Ta4V4Ga3Ge (space group P2/m) by PET-OMat-S (machine-learned potential) -> formation enthalpy -0.2 eV per atom